Calculated properties

* La5V2O12 in C2: r²SCAN+U E_f -3.42 eV atom⁻¹
* CsSc3Ru2Sn in I4/mmm, no spin: r2SCAN E_f -0.51 eV atom⁻¹
* TcNaO3 in No. 11: r2SCAN E_f -1.75 eV atom⁻¹
* IrPd2SiTe2 in No. 62: r2SCAN E_f -0.40 eV atom⁻¹
* scheelite-type YVO4 in I41/a: r²SCAN+U E_f -3.20 eV atom⁻¹
* Ti3MgN4 in No. 221: r2SCAN E_f -1.76 eV atom⁻¹
* Hg3ZnSe4 in I-42m: HSEsol E_f -0.45 eV atom⁻¹
* AlY4Se3 in No. 221: r2SCAN E_f -1.64 eV atom⁻¹
* PbCuSm in No. 186: r2SCAN E_f -0.53 eV atom⁻¹
* Ti3Au2C2 in R-3m: r2SCAN E_f -0.78 eV atom⁻¹
* Y2S3 in No. 70: r²SCAN+rVV10 E_f -2.40 eV atom⁻¹ [experiment: Y2S3 (P21/m): formation enthalpy -1180 kJ/mol, or -2.446 eV/atom (298 K)]
* Ta4CN3 in No. 187: r2SCAN E_f -1.09 eV atom⁻¹
* ThY6CaC10 in No. 6: r2SCAN E_f -0.40 eV atom⁻¹
* Sr3TaO6 in P21/c: r2SCAN E_f -2.99 eV atom⁻¹
* Sb(SeO3)F3 in P3: vdW-DF-cx E_f -1.56 eV atom⁻¹
* Pd8Rh9Mn4Mg12Sr2 in No. 164: r²SCAN+rVV10 E_f -0.54 eV atom⁻¹
* TiAu2 in I4/mmm: r2SCAN E_f -0.48 eV atom⁻¹
* δ-MoN in No. 186, no spin: r2SCAN E_f -0.51 eV atom⁻¹ [experiment: MoN (phase not stated): formation enthalpy -70 kJ/mol]
* CoNi3Te8 in No. 148: r2SCAN E_f -0.15 eV atom⁻¹
* NbGe2 in No. 139: r2SCAN E_f -0.25 eV atom⁻¹ [experiment: NbGe2 (P6222): formation enthalpy -20.8 kcal/mol (298 K)]
* Hf2Sc6C7 in No. 225: r2SCAN E_f -0.64 eV atom⁻¹
* TaTi2Ge2C2 in No. 166: r2SCAN E_f -0.65 eV atom⁻¹
* Zr4TaN5 in I4/mmm: r2SCAN E_f -1.74 eV atom⁻¹
* hexagonal YSi2: r²SCAN+rVV10 E_f -0.58 eV atom⁻¹